amorphous In-Ga oxide (In:Ga = 3:1), O atom (bonded to 2 In and 1 Ga at 1.87 to 2.24 Å), defect-free, quenched sample 6; LAK on r²SCAN geometries (remark: such values missed their lab check; a learned potential made the glass); quadrupole coupling C_Q of ¹⁷O 3.78 MHz